1. K3LiIrO4 in C2/c, Mössbauer signal from 193Ir nuclei: r2SCAN nuclear quadrupole splitting of Ir 8.11 mm/s, main component Vzz of the EFG tensor at Ir 52.5 ×10²¹ V/m², EFG asymmetry parameter η at the Ir site 0.10
2. Bi2Te2Se/HfNI vdW heterojunction: r2SCAN+rVV10 with HSE06 band edges (remark: unreliable, as it has next to no gap; this method failed a lab check: barrier for holes) hole barrier from HfNI into Bi2Te2Se 0.339 eV
3. Tl2TmNpSe4 in P2/m: r2SCAN+rVV10 (remark: 4f levels left out) formation energy with SOC -1.412 eV/atom
4. Ba2Pt3Zn5 in Ibam: r2SCAN EFG asymmetry parameter η at the Ba site 0.24
5. NaBaAuSnS4 in I-4, 197Au Mössbauer spectrum: r2SCAN+rVV10 nuclear quadrupole splitting of Au 3.30 mm/s, main component Vzz of the EFG tensor at Au 31.1 ×10²¹ V/m², EFG asymmetry parameter η at the Au site 0.00
6. Ba6RhO2 in C2/m: r2SCAN+rVV10 barium 5d density of states at the Fermi energy per eV per barium atom 0.45, rhodium 4d density of states at the Fermi energy per eV per rhodium atom 0.068, oxygen 2p density of states at the Fermi energy per eV per oxygen atom 0.028
7. K2CuFeCl6 in Fm-3m: r2SCAN with spin–orbit coupling magnetocrystalline anisotropy K -0.050 MJ/m³, magnetocrystalline energy -0.073 meV per magnetic atom
8. double perovskite Ca2FeMoO6: r2SCAN+U calculated Eg^dir 0.69 eV